Calculated properties

Formula & Symmetry & Theory & Result & measured \\
\hline
BaBiPo3 & P4/nmm & r2SCAN+rVV10 & magnetic moment 0.00 μB per atom & - \\
tetragonal Li$_{2}$PbF$_{4}$ & No. 97 & r2SCAN & volume 12.9 Å³ per atom & - \\
rhombohedral Sc$_{2}$InC & No. 166 & linear response in PBEsol & electron-phonon coupling λ 0.28 & - \\
tetragonal PbF$_{4}$ & No. 139 & r2SCAN+rVV10 & formation energy -2.07 eV per atom & formation enthalpy -930 kJ/mol (298 K) \\